Computed values

formula	symmetry	case	method	remark	result
amorphous In2O3	-	random atom, defect-free	HSE06 ΔSCF on r²SCAN geometries	not checked against measurements; a learned potential made the glass	mean In 3d binding energy of 14 sites minus that of all In atoms in the defect-free film 0.01 eV; lowest of 14 site-resolved indium 3d binding-energy shifts, with the indium mean in the defect-free film taken as zero -0.30 eV; highest of 14 site-resolved indium 3d binding-energy shifts, with the indium mean in the defect-free film taken as zero 0.37 eV; 1σ of the In 3d CLS (N = 14 sites) 0.19 eV; mean O 1s binding energy of 56 sites minus that of all O atoms in the defect-free film 0.02 eV; lowest of 56 site-resolved oxygen 1s binding-energy shifts, with the oxygen mean in the defect-free film taken as zero -0.62 eV
aqueous conversion of [Ce(C9H6NO)(H2O)6]²⁺ (square antiprismatic, doublet, ligand bound by 1 phenolic O and 1 ring N) to [Ce(C9H6NO)(H2O)7]²⁺ (square antiprismatic, doublet, ligand bound by 1 phenolic O)	-	balanced by liquid water; ligand, in any protonation state: 8-hydroxyquinolinate	ωB97M-V/SMD//B3LYP-D4 with 12 explicit outer waters and a learned potential's vibrations	not checked against measurements; unsure by about 10 kJ/mol	standard Gibbs energy change at 25 °C 32.0 kJ mol⁻¹
cubic cobalt aluminide	Pm-3m	random distribution of interstitial carbon, 6.1 defects per 100 lattice sites, initialized ferromagnetically	PBEsol	not fully relaxed	typical C–C nearest-neighbor distance 3.60 angstrom; typical distance d(C–Al) to the closest Al atom 2.08 angstrom; typical distance d(C–Co) to the closest Co atom 1.72 angstrom; typical Al–Al nearest-neighbor distance 2.77 angstrom; typical distance d(Al–Co) to the closest Co atom 2.41 angstrom; typical Co–Co nearest-neighbor distance 2.78 angstrom
rearranged bare C54-TiSi2(001) carrying 11.5 adsorbed S per nm²	-	reaction H2S(g) → S(surface) + H2(g), simulation cell with a 1.57 nm² cross-section parallel to the surface	RPBE//r²SCAN+rVV10	not checked against measurements; a rebuilt layer, which a real surface needn't reach	average ΔE of reaction over the coverage range from zero to the present coverage -0.89 eV
α-cristobalite SiO2(101) surface with 4.9 single silanol groups per nm²	-	band of the O-H stretch of hydrogen-bonded OH bonded to Si (mixed with the O-H stretch of weakly hydrogen-bonded OH bonded to Hf and Si; one mode per cell) at the reacting site after the step O-HfCl3* + Me2NNH2 → O-HfCl2(NHNMe2)* + HCl (earlier: HfCl4 binds at O-H and loses Cl as HCl), cell covering 1.6 square nanometres	PBEsol	not checked against measurements; the product may have lower forms; rough, from few k-points	infrared band strength per cell, summed over the two in-plane axes 1000 km/mol
amorphous ternary oxide containing gallium and zinc in a mole ratio of 1 to 5	-	O atom (bonded to 1 Ga and 3 Zn; 2.72 Å from the defect) at an O vacancy holding one H (charge -1; as H on metal; the missing O was bonded to 1 Ga and 3 Zn; nearest metals Zn at 1.6 Å, Zn at 2.2 Å, Zn at 2.2 Å, Ga at 2.3 Å and Zn at 3.3 Å)	HSE06 on r²SCAN geometries	such values missed their lab check; a learned potential made the glass; it may ionize in a larger cell; metals trap two of the electrons, and in HSE06 such forms are almost never as stable as charge +1; the sign means little, as η is near 1	¹⁷O quadrupolar coupling constant C_Q -3.25 MHz
CuAu-I ordered InGaAs2	P-4m2	Sn on In's site next to Zn on Ga's site, In and Ga in alternate (001) planes (the real alloy is mostly random), charge 0, atom: As with 1 Ga at 2.48 Å, 1 Zn at 2.51 Å, 1 Sn at 2.60 Å and 1 In at 2.63 Å, 2.5 Å from the defect	r²SCAN ΔSCF	such values missed their lab check; one k-point can split like atoms by about 0.3 eV	ΔBE(As 3d) vs. defect-free bulk 0.08 eV; initial-state As 3d binding-energy shift with respect to the pristine crystal 0.09 eV; final-state relaxation contribution to the As 3d BE shift from the perfect-lattice value -0.01 eV
loss of one H atom from adsorbed CH2NH2 to the surface, forming CH2NH* and H*, on Al-terminated Ni2Al3(10-11)	-	-	optB88-vdW//rev-vdW-DF2	not checked against measurements	ΔEr (each adsorbed species calculated separately) -0.43 eV
elementary step HCOOH* → HCO* + OH* on Ru(0001) at an O precoverage of 9.8 nm⁻²	-	1.02 nm² of surface per periodic cell	harmonic transition-state theory on optB88-vdW//rev-vdW-DF2	the same calculation in rev-vdW-DF2 missed its lab check on clean surfaces' barriers; the barrier may be too high, as the path starts above the reactants' lowest state; the layer rearranges into a higher form than its reference, and a lower one may exist; any barrier to entering the layer is left out	log10(reaction probability per collision from the gas) at 300 °C, site blocking by the layer ignored -4.0
theta-Al2O3	C2/m	N on O's site next to interstitial H, charge +1, spin 1/2, on the O site with 3 Al at a mean 1.79 Å, about C1 symmetry, nucleus: Al with 3 O at 1.75 to 1.79 Å and 1 N at 1.83 Å, 1.83 Å from the atom with the most spin	HSE06	this charge is never the stable one	²⁷Al CQ 5.77 MHz; electric field gradient asymmetry parameter 0.18; atomic spin population (Voronoi partitioning) 0.004 electrons; s-projected spin magnetization within the atom's PAW sphere -0.004 electrons; p-orbital spin population in the atom's PAW sphere -0.004 electrons; d-projected spin magnetization within the atom's PAW sphere 0.004 electrons
a shorted capacitor of wurtzite Al0.67Sc0.33N (0001) between Pt(111) electrodes	-	8 cation planes thick, ordered alloy with zigzag chains of the rarer cation, fcc Pt strained to fit the film, abrupt single-domain model, polarized from bottom to top, with one N vacancy in the layer of cation plane 5 from the bottom, one per 55 Å², neutral cell, planes counted from the interface that the polarization points away from	r²SCAN+rVV10	not checked against measurements	out-of-plane polar cation–anion displacement in cation layer 7 0.56 angstrom; out-of-plane polar cation–anion displacement in cation layer 8 0.61 angstrom
amorphous phase of In-Ga-Zn-O with 3:1:1 cation stoichiometry	-	Ga atom (bonded to 4 O; 3.60 Å from the defect) at an O vacancy with one H 2.7 Å away (charge -1; as H on metal; the missing O was bonded to 2 In and 1 Ga; the metals nearest to the vacant site are In at 1.5 Å, Ga at 1.7 Å, In at 2.9 Å, Zn at 3.2 Å and In at 3.3 Å)	HSE06 on r²SCAN geometries	such values missed their lab check; a learned potential made the glass; metals trap two of the electrons, and in HSE06 such forms are almost never as stable as charge +1; includes a lasting rearrangement of the glass	⁷¹Ga quadrupolar coupling constant C_Q -16.5 MHz